DFT results

## Ca2MnN2 (space group C2/m)
r²SCAN results
calculated band gap: 0.40 eV

## Mo3 Pt1 Ti4 (space group Pmmm)
r²SCAN results
density: 8.985 g/cm³
mean distance to the nearest neighbour: 2.694 Å
lattice constant a: 3.167 Å
lattice constant b: 4.494 Å
lattice constant c: 8.756 Å
mean distance from the Pt site to its 8 nearest neighbours: 2.735 Å

## Al1 Ca1 Cu1 (space group P4/nmm)
r²SCAN results
phonon-limited resistivity at 300 K: 11.7 μΩ cm

## ordered Al0.25In0.75Te (space group I422)
MS0 results
energy of formation: -0.12 eV/atom

## Cu1 Mg1 (space group Cmcm)
MS0 results
density of states within about 0.2 eV of the Fermi level: 0.330 states/eV per atom
mean Fermi velocity: 9.575 10⁵ m/s

## Br4 K2 Na1 Rb1 (space group P2/m)
TM results
volume: 34.0 Å³/atom

## Au1 In1 Pd4 (space group C2/m), pressure: 9 GPa
PBEsol+DMFT results
calculated band gap: 0.00 eV

## H6 Lu1 Rh1 (space group R-3m), same cell size and shape as LaRhH6
GGA-PBEsol results
mean distance to the nearest neighbour: 1.758 Å
mean distance from the Lu site to its 12 nearest neighbours: 2.510 Å

## NaAgTl2S2Se2 (space group C2)
LDA results
volume: 27.1 Å³/atom

## Mg4SSeTe2 (space group R3m)
MACE-MPA-0 (machine-learned potential) results
lowest optical phonon at the zone centre (negative if imaginary): 31.51 cm⁻¹

## S3 Se1 Te2 Ti3 (space group P31m)
HSE06+D3(BJ) results
volume: 20.6 Å³/atom

## Be1 Cd3 Se1 Te3 (space group R3m)
PET-OMAD-S (machine-learned potential) results
energy of formation: -0.38 eV/atom

## V3Ta2WC6 (space group P4mm)
vdW-DF2 results
density of states within about 0.4 eV of the Fermi level: 0.498 states/eV per atom

## Au1 Ni1 Pd1 Sn2 (space group P3m1), -0.5% biaxial strain parallel to (10-10)
r²SCAN results
lattice constant c: 5.467 Å
density: 10.87 g/cm³
mean distance to the nearest neighbour: 2.650 Å
shortest distance from Au to its first shell of neighbours: 2.657 Å
longest distance from Au to its first shell of neighbours: 3.300 Å
strain normal to the (10-10) plane: 0.831 %

## Bi1 O4 Y1 (space group C2/c)
r²SCAN results
hole mass (harmonic mean over directions): 3.309 m_e

## B3 MgTe, -1% [110] uniaxial strain
GGA-PBEsol results
remark: without LO-TO splitting
top optical phonon: 241 cm-1
measured: unstrained MgTe (phase not stated): zone-centre TO phonon 235 cm⁻¹ (300 K, Raman spectroscopy)